Relaxed structures from a DFT study of these cases:
- a 2-atom Ag cluster on β-Si3N4(10-10) with 4.5 NH2 and 4.5 NH per nm²
- a single Ag adatom on β-Si3N4(10-10) with 4.5 NH2 and 4.5 NH per nm²
- a 3-atom Ag cluster on β-Si3N4(10-10) with 4.5 NH2 and 4.5 NH per nm²
- a 4-atom Ag cluster on β-Si3N4(10-10) with 4.5 NH2 and 4.5 NH per nm²
- a 5-atom Ag cluster on β-Si3N4(10-10) with 4.5 NH2 and 4.5 NH per nm²
- a 6-atom Ag cluster on β-Si3N4(10-10) with 4.5 NH2 and 4.5 NH per nm²

They can include metastable forms and reference structures, such as a clean host or a free molecule. Learned potentials proposed many of the starting structures, and made any amorphous part.

A slab (Ag6H30N54Si36), relaxed in r2SCAN+rVV10 with the first 48 atoms held:
126
Lattice="11.5584 0 0 -1.5723 11.451 0 0 0 27.6" pbc="T T F"
H 10.956 0.417 2
H 8.768 2.326 2
H 6.58 4.234 2
H 4.391 6.142 2
H 2.203 8.051 2
H 0.014 9.96 2
H 4.838 0.961 3.159
H 2.649 2.87 3.159
H 0.461 4.778 3.159
H 9.831 6.686 3.159
H 7.642 8.595 3.159
H 5.454 10.504 3.159
Si 10.872 0.317 3.477
Si 8.683 2.225 3.477
Si 6.495 4.134 3.477
Si 4.306 6.042 3.477
Si 2.118 7.951 3.477
Si -0.071 9.859 3.477
N 5.232 0.477 3.956
N 9.247 0.663 3.975
N 3.044 2.386 3.956
N 7.058 2.571 3.975
N 0.855 4.294 3.956
N 4.87 4.48 3.975
N 10.225 6.203 3.956
N 2.681 6.388 3.975
N 8.037 8.111 3.956
N 0.493 8.297 3.975
N 5.848 10.02 3.956
N 9.863 10.205 3.975
N 0.355 1.511 4.179
N 9.725 3.42 4.179
N 7.536 5.328 4.179
N 5.348 7.237 4.179
N 3.159 9.145 4.179
N 0.971 11.054 4.179
Si 1.998 1.186 4.629
Si -0.19 3.095 4.629
Si 9.18 5.004 4.629
Si 6.991 6.912 4.629
Si 4.803 8.82 4.629
Si 2.614 10.729 4.629
Si 6.138 1.516 4.997
Si 3.95 3.425 4.997
Si 1.761 5.333 4.997
Si -0.427 7.242 4.997
Si 8.943 9.15 4.997
Si 6.754 11.059 4.997
N 7.25 0.601 5.947
N 0.694 6.329 5.942
N 10.056 8.233 5.946
N 7.869 10.138 5.939
N 5.074 2.51 5.958
N 2.881 4.418 5.952
N 2.101 1.268 6.357
N -0.083 3.171 6.351
N 9.29 5.084 6.355
N 7.113 7.006 6.357
N 4.921 8.927 6.36
N 2.72 10.823 6.362
Si 3.237 0.373 7.32
Si 1.051 2.274 7.311
Si 10.428 4.175 7.301
Si 8.243 6.095 7.305
Si 6.049 8.011 7.305
Si 3.858 9.924 7.315
Si 7.389 0.75 7.67
Si 5.205 2.649 7.69
Si 3.006 4.551 7.681
Si 0.821 6.461 7.666
Si 10.189 8.369 7.669
Si 7.999 10.273 7.658
N 9.032 0.405 8.094
N 0.275 8.052 8.124
N 6.854 2.329 8.189
N 4.652 4.232 8.167
N 2.461 6.138 8.156
N 9.636 9.946 8.152
N 4.158 1.441 8.289
N 1.963 3.345 8.277
N -0.225 5.256 8.257
N 9.146 7.163 8.304
N 6.969 9.065 8.301
N 4.783 10.989 8.277
N 0.159 1.258 8.404
N 9.547 3.152 8.397
N 7.341 5.066 8.374
N 5.143 6.979 8.361
N 2.965 8.901 8.411
N 0.766 10.802 8.414
Si 10.068 1.562 8.836
Si 5.718 5.418 8.836
Si 3.515 7.316 8.842
Si 7.925 3.521 8.87
Si 1.322 9.22 8.856
Si -0.878 11.13 8.861
H 7.313 8.617 9.139
H -0.142 5.037 9.248
H 9.431 6.762 9.193
H 3.964 1.439 9.283
H 1.916 3.231 9.287
H 4.754 10.842 9.274
N 9.755 1.315 10.509
N 7.996 3.534 10.626
N 5.653 5.297 10.588
N 3.459 7.114 10.555
N 1.123 8.976 10.592
N -0.984 10.885 10.574
H 9.422 0.404 10.784
H 8.425 2.649 10.92
H 5.004 6.014 10.923
H 0.433 9.661 10.929
H 9.711 10.482 10.911
H 6.548 5.438 11.043
H 2.669 6.626 10.975
H 7.106 3.626 11.104
Ag 0.114 6.906 11.088
H 1.973 9.066 11.132
H 0.804 0.239 11.161
H 10.388 1.685 11.22
H 3.805 7.843 11.164
Ag 3.757 3.885 11.268
Ag 9.98 4.722 11.429
Ag 1.079 4.5 11.697
Ag 2.063 2.186 12.44
Ag 11.095 2.775 13.224

A slab (Ag6H30N54Si36), relaxed in r2SCAN+rVV10 with the first 48 atoms held:
126
Lattice="11.5584 0 0 -1.5723 11.451 0 0 0 27.6" pbc="T T F"
H 10.956 0.417 2
H 8.768 2.326 2
H 6.58 4.234 2
H 4.391 6.142 2
H 2.203 8.051 2
H 0.014 9.96 2
H 4.838 0.961 3.159
H 2.649 2.87 3.159
H 0.461 4.778 3.159
H 9.831 6.686 3.159
H 7.642 8.595 3.159
H 5.454 10.504 3.159
Si 10.872 0.317 3.477
Si 8.683 2.225 3.477
Si 6.495 4.134 3.477
Si 4.306 6.042 3.477
Si 2.118 7.951 3.477
Si -0.071 9.859 3.477
N 5.232 0.477 3.956
N 9.247 0.663 3.975
N 3.044 2.386 3.956
N 7.058 2.571 3.975
N 0.855 4.294 3.956
N 4.87 4.48 3.975
N 10.225 6.203 3.956
N 2.681 6.388 3.975
N 8.037 8.111 3.956
N 0.493 8.297 3.975
N 5.848 10.02 3.956
N 9.863 10.205 3.975
N 0.355 1.511 4.179
N 9.725 3.42 4.179
N 7.536 5.328 4.179
N 5.348 7.237 4.179
N 3.159 9.145 4.179
N 0.971 11.054 4.179
Si 1.998 1.186 4.629
Si -0.19 3.095 4.629
Si 9.18 5.004 4.629
Si 6.991 6.912 4.629
Si 4.803 8.82 4.629
Si 2.614 10.729 4.629
Si 6.138 1.516 4.997
Si 3.95 3.425 4.997
Si 1.761 5.333 4.997
Si -0.427 7.242 4.997
Si 8.943 9.15 4.997
Si 6.754 11.059 4.997
N 5.067 2.501 5.938
N 2.869 4.412 5.939
N 10.064 8.232 5.944
N 7.872 10.144 5.944
N 7.259 0.606 5.956
N 0.697 6.327 5.957
N 7.088 6.991 6.35
N 2.127 1.302 6.358
N -0.084 3.197 6.359
N 9.274 5.087 6.357
N 4.906 8.901 6.356
N 2.732 10.822 6.359
Si 3.249 0.381 7.308
Si 1.057 2.29 7.307
Si 10.421 4.199 7.312
Si 8.222 6.097 7.306
Si 6.045 7.997 7.305
Si 3.865 9.917 7.311
Si 7.393 0.743 7.686
Si 5.207 2.643 7.655
Si 3.007 4.566 7.655
Si 0.826 6.468 7.688
Si 10.187 8.367 7.67
Si 8.001 10.276 7.669
N 4.652 4.228 8.053
N 9.643 9.95 8.131
N 9.038 0.41 8.163
N 6.846 2.33 8.174
N 2.477 6.146 8.175
N 0.272 8.051 8.166
N 4.176 1.435 8.29
N 1.973 3.36 8.273
N -0.217 5.258 8.294
N 9.146 7.16 8.261
N 6.957 9.07 8.261
N 4.774 10.985 8.301
N 0.16 1.257 8.38
N 9.522 3.174 8.399
N 7.321 5.089 8.404
N 5.162 6.973 8.402
N 2.965 8.893 8.394
N 0.768 10.804 8.374
Si 10.084 1.607 8.85
Si 5.668 5.375 8.82
Si 1.335 9.235 8.847
Si -0.871 11.127 8.827
Si 7.898 3.531 8.868
Si 3.539 7.336 8.867
H 4.448 1.047 9.182
H -0.545 5.37 9.248
H 5.009 10.619 9.219
H 1.766 3.364 9.261
H 9.037 7.102 9.272
H 6.968 8.91 9.267
N 5.354 5.008 10.467
N -1.066 10.905 10.526
N 9.934 1.508 10.593
N 7.876 3.532 10.628
N 3.561 7.319 10.626
N 1.279 9.064 10.587
H 4.708 4.272 10.706
H 10.572 0.792 10.938
H 9.888 10.18 10.906
H 8.243 2.678 11.04
H 6.929 3.677 10.965
H 3.847 6.404 10.965
H 2.668 7.564 11.044
H 0.462 9.545 10.954
H 10.186 2.374 11.063
H 2.09 9.464 11.052
Ag 7.003 10.626 11.248
H -0.562 11.416 11.235
H 5.767 5.471 11.279
Ag -0.884 7.366 11.264
Ag 8.648 5.587 11.518
Ag 5.485 8.39 11.497
Ag 8.166 8.237 11.756
Ag 6.637 6.508 13.205

A slab (Ag6H30N54Si36), relaxed in r2SCAN+rVV10 with the first 48 atoms held:
126
Lattice="11.5584 0 0 -1.5723 11.451 0 0 0 27.6" pbc="T T F"
H 10.956 0.417 2
H 8.768 2.326 2
H 6.58 4.234 2
H 4.391 6.142 2
H 2.203 8.051 2
H 0.014 9.96 2
H 4.838 0.961 3.159
H 2.649 2.87 3.159
H 0.461 4.778 3.159
H 9.831 6.686 3.159
H 7.642 8.595 3.159
H 5.454 10.504 3.159
Si 10.872 0.317 3.477
Si 8.683 2.225 3.477
Si 6.495 4.134 3.477
Si 4.306 6.042 3.477
Si 2.118 7.951 3.477
Si -0.071 9.859 3.477
N 5.232 0.477 3.956
N 9.247 0.663 3.975
N 3.044 2.386 3.956
N 7.058 2.571 3.975
N 0.855 4.294 3.956
N 4.87 4.48 3.975
N 10.225 6.203 3.956
N 2.681 6.388 3.975
N 8.037 8.111 3.956
N 0.493 8.297 3.975
N 5.848 10.02 3.956
N 9.863 10.205 3.975
N 0.355 1.511 4.179
N 9.725 3.42 4.179
N 7.536 5.328 4.179
N 5.348 7.237 4.179
N 3.159 9.145 4.179
N 0.971 11.054 4.179
Si 1.998 1.186 4.629
Si -0.19 3.095 4.629
Si 9.18 5.004 4.629
Si 6.991 6.912 4.629
Si 4.803 8.82 4.629
Si 2.614 10.729 4.629
Si 6.138 1.516 4.997
Si 3.95 3.425 4.997
Si 1.761 5.333 4.997
Si -0.427 7.242 4.997
Si 8.943 9.15 4.997
Si 6.754 11.059 4.997
N 0.697 6.329 5.949
N 10.062 8.234 5.94
N 7.874 10.144 5.94
N 7.256 0.605 5.956
N 5.071 2.508 5.951
N 2.877 4.416 5.951
N 7.087 6.994 6.348
N 2.114 1.292 6.362
N -0.091 3.178 6.355
N 9.281 5.089 6.354
N 4.895 8.902 6.358
N 2.722 10.821 6.361
Si 3.243 0.379 7.314
Si 1.052 2.289 7.315
Si 10.425 4.194 7.306
Si 8.231 6.103 7.298
Si 6.044 8.003 7.298
Si 3.858 9.921 7.315
Si 7.39 0.742 7.686
Si 5.207 2.647 7.677
Si 3 4.559 7.678
Si 0.823 6.464 7.678
Si 10.187 8.368 7.663
Si 8.003 10.277 7.663
N 9.037 0.409 8.146
N 4.645 4.225 8.131
N 0.276 8.056 8.133
N 9.646 9.952 8.138
N 6.85 2.331 8.191
N 2.471 6.148 8.177
N 6.962 9.071 8.249
N 4.169 1.439 8.283
N 1.959 3.357 8.291
N -0.215 5.255 8.265
N 9.146 7.167 8.251
N 4.773 10.985 8.292
N 0.155 1.261 8.4
N 9.527 3.165 8.392
N 7.324 5.088 8.382
N 5.157 6.981 8.396
N 2.953 8.899 8.407
N 0.768 10.809 8.403
Si 5.688 5.396 8.83
Si 1.318 9.228 8.844
Si -0.877 11.133 8.837
Si 10.073 1.6 8.852
Si 7.911 3.538 8.859
Si 3.531 7.338 8.857
H 4.243 1.2 9.26
H 1.693 3.418 9.268
H -0.268 5.138 9.279
H 9.031 7.109 9.264
H 6.942 8.931 9.258
H 4.925 10.695 9.256
N 5.496 5.134 10.529
N -1.081 10.941 10.545
N 9.896 1.431 10.599
N 7.925 3.593 10.622
N 3.58 7.321 10.623
N 1.16 9.037 10.6
H 10.628 0.776 10.887
H 4.827 4.479 10.901
H 4.031 6.456 10.918
H 0.545 9.774 10.938
H 10.005 10.131 10.94
H 6.997 3.833 10.959
H 10.109 2.299 11.096
H 8.218 2.727 11.063
H 2.67 7.337 11.078
H 2.038 9.141 11.1
H 0.979 0.045 11.234
Ag 9.17 5.492 11.247
H 6.003 5.658 11.231
Ag -0.616 7.422 11.225
Ag 5.374 8.75 11.217
Ag 7.034 10.768 11.22
Ag 8.177 8.133 11.454
Ag 0.269 4.835 11.634

A slab (Ag6H30N54Si36), relaxed in r2SCAN+rVV10 with the first 48 atoms held:
126
Lattice="11.5584 0 0 -1.5723 11.451 0 0 0 27.6" pbc="T T F"
H 10.956 0.417 2
H 8.768 2.326 2
H 6.58 4.234 2
H 4.391 6.142 2
H 2.203 8.051 2
H 0.014 9.96 2
H 4.838 0.961 3.159
H 2.649 2.87 3.159
H 0.461 4.778 3.159
H 9.831 6.686 3.159
H 7.642 8.595 3.159
H 5.454 10.504 3.159
Si 10.872 0.317 3.477
Si 8.683 2.225 3.477
Si 6.495 4.134 3.477
Si 4.306 6.042 3.477
Si 2.118 7.951 3.477
Si -0.071 9.859 3.477
N 5.232 0.477 3.956
N 9.247 0.663 3.975
N 3.044 2.386 3.956
N 7.058 2.571 3.975
N 0.855 4.294 3.956
N 4.87 4.48 3.975
N 10.225 6.203 3.956
N 2.681 6.388 3.975
N 8.037 8.111 3.956
N 0.493 8.297 3.975
N 5.848 10.02 3.956
N 9.863 10.205 3.975
N 0.355 1.511 4.179
N 9.725 3.42 4.179
N 7.536 5.328 4.179
N 5.348 7.237 4.179
N 3.159 9.145 4.179
N 0.971 11.054 4.179
Si 1.998 1.186 4.629
Si -0.19 3.095 4.629
Si 9.18 5.004 4.629
Si 6.991 6.912 4.629
Si 4.803 8.82 4.629
Si 2.614 10.729 4.629
Si 6.138 1.516 4.997
Si 3.95 3.425 4.997
Si 1.761 5.333 4.997
Si -0.427 7.242 4.997
Si 8.943 9.15 4.997
Si 6.754 11.059 4.997
N 2.875 4.412 5.945
N 0.686 6.321 5.94
N 10.064 8.239 5.929
N 7.874 10.138 5.943
N 7.259 0.6 5.958
N 5.072 2.502 5.956
N -0.098 3.167 6.347
N 2.085 1.261 6.356
N 9.275 5.085 6.352
N 7.117 7.05 6.369
N 4.899 8.927 6.368
N 2.7 10.82 6.365
Si 3.205 0.356 7.323
Si 1.025 2.257 7.309
Si 10.405 4.16 7.293
Si 8.209 6.079 7.293
Si 6.017 7.997 7.318
Si 3.818 9.903 7.321
Si 10.198 8.366 7.641
Si 7.376 0.737 7.691
Si 5.182 2.629 7.693
Si 2.98 4.528 7.675
Si 0.81 6.442 7.662
Si 7.997 10.276 7.663
N 0.263 8.028 8.12
N 9.626 9.92 8.124
N 9.013 0.38 8.163
N 6.827 2.307 8.21
N 4.618 4.203 8.15
N 2.437 6.113 8.151
N 4.149 1.403 8.304
N 1.937 3.325 8.269
N 7.288 5.066 8.346
N -0.257 5.249 8.259
N 9.169 7.128 8.287
N 6.929 9.075 8.346
N 4.772 10.948 8.314
N 0.124 1.235 8.382
N 9.502 3.14 8.358
N 5.112 6.971 8.375
N 2.922 8.879 8.407
N 0.727 10.786 8.407
Si 10.051 1.582 8.866
Si 7.894 3.527 8.868
Si 5.657 5.388 8.852
H 9.745 6.537 8.892
Si 3.475 7.293 8.865
Si 1.281 9.214 8.872
H 6.245 9.58 8.914
Si -0.917 11.118 8.868
H 3.793 1.561 9.243
H -0.143 5.002 9.245
H 4.315 11.198 9.183
H 1.85 3.253 9.287
Ag 8.023 7.967 10.212
N 5.548 5.117 10.544
N -1.141 10.938 10.547
N 9.797 1.52 10.57
N 7.951 3.639 10.612
N 3.276 7.152 10.568
N 1.075 9.001 10.608
H 4.669 4.757 10.904
H 2.857 6.296 10.92
H 9.889 0.593 10.964
H 8.327 2.783 11.02
H 7.034 3.883 10.987
H 1.91 8.571 11.011
H 9.982 10.128 10.969
H 10.409 2.144 11.094
H 0.817 9.856 11.087
H 0.715 0.192 11.212
Ag 9.368 5.342 11.222
H 5.943 5.807 11.175
Ag -0.455 7.323 11.184
H 4.046 7.427 11.162
Ag 2.474 3.065 11.635
Ag 0.464 4.775 11.569
Ag 8.721 7.662 12.66

A slab (Ag6H30N54Si36), relaxed in r2SCAN+rVV10 with the first 48 atoms held:
126
Lattice="11.5584 0 0 -1.5723 11.451 0 0 0 27.6" pbc="T T F"
H 10.956 0.417 2
H 8.768 2.326 2
H 6.58 4.234 2
H 4.391 6.142 2
H 2.203 8.051 2
H 0.014 9.96 2
H 4.838 0.961 3.159
H 2.649 2.87 3.159
H 0.461 4.778 3.159
H 9.831 6.686 3.159
H 7.642 8.595 3.159
H 5.454 10.504 3.159
Si 10.872 0.317 3.477
Si 8.683 2.225 3.477
Si 6.495 4.134 3.477
Si 4.306 6.042 3.477
Si 2.118 7.951 3.477
Si -0.071 9.859 3.477
N 5.232 0.477 3.956
N 9.247 0.663 3.975
N 3.044 2.386 3.956
N 7.058 2.571 3.975
N 0.855 4.294 3.956
N 4.87 4.48 3.975
N 10.225 6.203 3.956
N 2.681 6.388 3.975
N 8.037 8.111 3.956
N 0.493 8.297 3.975
N 5.848 10.02 3.956
N 9.863 10.205 3.975
N 0.355 1.511 4.179
N 9.725 3.42 4.179
N 7.536 5.328 4.179
N 5.348 7.237 4.179
N 3.159 9.145 4.179
N 0.971 11.054 4.179
Si 1.998 1.186 4.629
Si -0.19 3.095 4.629
Si 9.18 5.004 4.629
Si 6.991 6.912 4.629
Si 4.803 8.82 4.629
Si 2.614 10.729 4.629
Si 6.138 1.516 4.997
Si 3.95 3.425 4.997
Si 1.761 5.333 4.997
Si -0.427 7.242 4.997
Si 8.943 9.15 4.997
Si 6.754 11.059 4.997
N 2.877 4.413 5.949
N 0.688 6.322 5.939
N 10.066 8.244 5.928
N 7.873 10.138 5.94
N 7.255 0.603 5.957
N 5.076 2.511 5.957
N 2.1 1.267 6.361
N -0.085 3.17 6.351
N 9.291 5.098 6.36
N 7.106 7.027 6.359
N 4.889 8.905 6.356
N 2.708 10.811 6.362
Si 3.228 0.36 7.323
Si 1.043 2.265 7.316
Si 10.42 4.164 7.296
Si 8.21 6.093 7.293
Si 6.022 8.004 7.309
Si 3.837 9.903 7.321
Si 10.206 8.391 7.639
Si 7.38 0.737 7.692
Si 5.202 2.645 7.692
Si 2.996 4.544 7.678
Si 0.829 6.461 7.656
Si 7.993 10.275 7.661
N 9.022 0.39 8.146
N 0.276 8.047 8.098
N 9.637 9.942 8.13
N 6.847 2.323 8.21
N 4.635 4.223 8.158
N 2.449 6.128 8.152
N 4.154 1.433 8.282
N 1.938 3.352 8.282
N -0.256 5.274 8.279
N 9.22 7.11 8.301
N 6.979 9.043 8.267
N 4.773 10.963 8.286
N 0.147 1.247 8.401
N 9.531 3.142 8.369
N 7.316 5.075 8.362
N 5.134 6.981 8.387
N 2.948 8.879 8.416
N 0.76 10.792 8.425
H 9.93 6.43 8.638
Si 10.061 1.57 8.861
Si 7.92 3.532 8.873
Si 5.685 5.403 8.855
Si 3.503 7.297 8.877
Si 1.31 9.206 8.873
Si -0.887 11.123 8.868
H -0.032 4.943 9.224
H 4.048 1.349 9.283
H 1.759 3.345 9.284
H 6.738 9.1 9.258
H 4.727 10.829 9.287
Ag 8.543 7.659 10.355
N 9.78 1.42 10.552
N 8.008 3.622 10.622
N 5.634 5.14 10.562
N 3.351 7.11 10.568
N 1.108 8.946 10.606
N -1.027 10.878 10.569
H 9.583 0.494 10.913
H 4.704 4.993 10.931
H 9.743 10.335 10.906
H 8.336 2.735 11.006
H 7.103 3.9 11.006
H 2.71 6.432 10.967
H 0.592 9.724 11.019
H 6.083 5.866 11.115
H 1.993 8.765 11.07
H 0.689 0.228 11.169
H 10.397 1.928 11.178
H 4.085 7.39 11.202
Ag 9.563 5.157 11.334
Ag -0.245 7.161 11.28
Ag 0.685 4.55 11.526
Ag 6.949 9.149 11.909
Ag 9.034 7.456 12.871

A slab (Ag6H30N54Si36), relaxed in PBEsol with the first 48 atoms held:
126
Lattice="11.5584 0 0 -1.5723 11.451 0 0 0 27.6" pbc="T T F"
H 10.956 0.417 2
H 8.768 2.326 2
H 6.58 4.234 2
H 4.391 6.142 2
H 2.203 8.051 2
H 0.014 9.96 2
H 4.838 0.961 3.159
H 2.649 2.87 3.159
H 0.461 4.778 3.159
H 9.831 6.686 3.159
H 7.642 8.595 3.159
H 5.454 10.504 3.159
Si 10.872 0.317 3.477
Si 8.683 2.225 3.477
Si 6.495 4.134 3.477
Si 4.306 6.042 3.477
Si 2.118 7.951 3.477
Si -0.071 9.859 3.477
N 5.232 0.477 3.956
N 9.247 0.663 3.975
N 3.044 2.386 3.956
N 7.058 2.571 3.975
N 0.855 4.294 3.956
N 4.87 4.48 3.975
N 10.225 6.203 3.956
N 2.681 6.388 3.975
N 8.037 8.111 3.956
N 0.493 8.297 3.975
N 5.848 10.02 3.956
N 9.863 10.205 3.975
N 0.355 1.511 4.179
N 9.725 3.42 4.179
N 7.536 5.328 4.179
N 5.348 7.237 4.179
N 3.159 9.145 4.179
N 0.971 11.054 4.179
Si 1.998 1.186 4.629
Si -0.19 3.095 4.629
Si 9.18 5.004 4.629
Si 6.991 6.912 4.629
Si 4.803 8.82 4.629
Si 2.614 10.729 4.629
Si 6.138 1.516 4.997
Si 3.95 3.425 4.997
Si 1.761 5.333 4.997
Si -0.427 7.242 4.997
Si 8.943 9.15 4.997
Si 6.754 11.059 4.997
N 10.064 8.236 5.945
N 7.877 10.146 5.946
N 7.257 0.609 5.963
N 5.077 2.517 5.958
N 2.883 4.42 5.96
N 0.7 6.328 5.955
N 7.098 7.003 6.35
N 2.125 1.296 6.371
N -0.082 3.18 6.36
N 9.294 5.093 6.358
N 4.9 8.905 6.363
N 2.727 10.82 6.367
Si 3.259 0.389 7.329
Si 1.067 2.301 7.329
Si 10.444 4.207 7.319
Si 8.251 6.12 7.303
Si 6.061 8.018 7.306
Si 3.871 9.931 7.329
Si 7.399 0.751 7.697
Si 5.221 2.658 7.69
Si 3.012 4.573 7.693
Si 0.836 6.473 7.687
Si 10.199 8.381 7.672
Si 8.016 10.288 7.672
N 9.051 0.424 8.144
N 0.294 8.071 8.122
N 6.866 2.344 8.214
N 4.659 4.239 8.155
N 2.487 6.165 8.198
N 9.665 9.971 8.15
N 4.189 1.445 8.307
N 1.975 3.367 8.313
N -0.198 5.264 8.291
N 9.159 7.181 8.272
N 6.973 9.085 8.27
N 4.78 10.996 8.321
N 0.175 1.28 8.437
N 9.551 3.178 8.42
N 7.344 5.101 8.389
N 5.177 6.995 8.412
N 2.969 8.916 8.442
N 0.793 10.824 8.444
Si 5.711 5.411 8.848
Si 10.082 1.604 8.877
Si 7.932 3.556 8.878
Si 3.553 7.354 8.887
Si 1.325 9.23 8.869
Si -0.858 11.148 8.868
H 4.393 1.1 9.243
H 1.692 3.434 9.294
H -0.27 5.163 9.32
H 9.032 7.127 9.299
H 6.939 8.955 9.294
H 4.996 10.652 9.269
N 9.887 1.366 10.624
N 5.534 5.205 10.567
N 1.109 8.999 10.63
N -1.074 10.956 10.586
N 7.971 3.631 10.652
N 3.648 7.324 10.658
H 10.643 0.679 10.853
H 4.191 6.466 10.892
H 7.031 3.843 11.004
H 4.999 4.442 10.976
H 0.558 9.803 10.965
H 10.048 10.104 10.969
H 8.295 2.757 11.083
H 10.135 2.212 11.164
H 6.178 5.674 11.213
H 2.748 7.246 11.15
Ag -0.625 7.463 11.228
Ag 5.379 8.77 11.23
H 1.993 9.001 11.151
Ag 7.043 10.773 11.237
H 1.014 0.048 11.278
Ag 9.181 5.519 11.25
Ag 8.169 8.144 11.447
Ag 0.248 4.906 11.688

A slab (Ag6H30N54Si36), relaxed in rev-vdW-DF2 with the first 48 atoms held:
126
Lattice="11.5584 0 0 -1.5723 11.451 0 0 0 27.6" pbc="T T F"
H 10.956 0.417 2
H 8.768 2.326 2
H 6.58 4.234 2
H 4.391 6.142 2
H 2.203 8.051 2
H 0.014 9.96 2
H 4.838 0.961 3.159
H 2.649 2.87 3.159
H 0.461 4.778 3.159
H 9.831 6.686 3.159
H 7.642 8.595 3.159
H 5.454 10.504 3.159
Si 10.872 0.317 3.477
Si 8.683 2.225 3.477
Si 6.495 4.134 3.477
Si 4.306 6.042 3.477
Si 2.118 7.951 3.477
Si -0.071 9.859 3.477
N 5.232 0.477 3.956
N 9.247 0.663 3.975
N 3.044 2.386 3.956
N 7.058 2.571 3.975
N 0.855 4.294 3.956
N 4.87 4.48 3.975
N 10.225 6.203 3.956
N 2.681 6.388 3.975
N 8.037 8.111 3.956
N 0.493 8.297 3.975
N 5.848 10.02 3.956
N 9.863 10.205 3.975
N 0.355 1.511 4.179
N 9.725 3.42 4.179
N 7.536 5.328 4.179
N 5.348 7.237 4.179
N 3.159 9.145 4.179
N 0.971 11.054 4.179
Si 1.998 1.186 4.629
Si -0.19 3.095 4.629
Si 9.18 5.004 4.629
Si 6.991 6.912 4.629
Si 4.803 8.82 4.629
Si 2.614 10.729 4.629
Si 6.138 1.516 4.997
Si 3.95 3.425 4.997
Si 1.761 5.333 4.997
Si -0.427 7.242 4.997
Si 8.943 9.15 4.997
Si 6.754 11.059 4.997
N 7.257 0.607 5.967
N 5.073 2.509 5.96
N 2.88 4.418 5.96
N 0.698 6.33 5.96
N 10.064 8.236 5.951
N 7.876 10.145 5.953
N 2.116 1.292 6.372
N -0.089 3.179 6.364
N 9.283 5.091 6.364
N 7.09 6.997 6.358
N 4.897 8.902 6.368
N 2.724 10.821 6.37
Si 3.253 0.389 7.333
Si 1.062 2.299 7.334
Si 10.435 4.205 7.326
Si 8.242 6.115 7.32
Si 6.055 8.014 7.321
Si 3.869 9.931 7.334
Si 7.403 0.755 7.705
Si 5.222 2.661 7.692
Si 3.012 4.573 7.693
Si 0.835 6.478 7.696
Si 10.2 8.382 7.682
Si 8.015 10.292 7.683
N 4.662 4.244 8.144
N 9.055 0.429 8.165
N 6.868 2.349 8.212
N 2.488 6.166 8.196
N 0.294 8.075 8.15
N 9.664 9.972 8.16
N 4.182 1.451 8.308
N 1.972 3.368 8.318
N -0.202 5.266 8.297
N 9.159 7.179 8.284
N 6.971 9.085 8.283
N 4.784 10.996 8.321
N 0.175 1.282 8.447
N 9.546 3.186 8.438
N 7.342 5.109 8.432
N 5.176 6.999 8.445
N 2.97 8.917 8.451
N 0.788 10.83 8.453
Si 10.086 1.615 8.898
Si 7.926 3.554 8.906
Si 5.7 5.408 8.875
Si 3.545 7.352 8.902
Si 1.331 9.242 8.89
Si -0.862 11.15 8.883
H 4.251 1.214 9.296
H 1.7 3.433 9.302
H -0.253 5.144 9.319
H 9.055 7.105 9.306
H 6.934 8.953 9.301
H 4.925 10.708 9.296
N 5.485 5.119 10.577
N -1.072 10.944 10.6
N 9.907 1.438 10.655
N 7.937 3.59 10.682
N 3.58 7.314 10.681
N 1.159 9.038 10.657
H 10.631 0.754 10.931
H 4.808 4.447 10.929
H 6.998 3.823 11.022
H 4.025 6.431 10.964
H 0.528 9.78 10.984
H 9.992 10.134 10.991
H 8.237 2.709 11.111
H 2.656 7.326 11.13
H 10.155 2.304 11.158
H 2.041 9.154 11.167
H 0.983 0.052 11.301
Ag 9.214 5.451 11.342
H 5.982 5.638 11.302
Ag -0.574 7.402 11.33
Ag 5.34 8.754 11.338
Ag 7.001 10.78 11.362
Ag 8.191 8.114 11.555
Ag 0.362 4.805 11.733
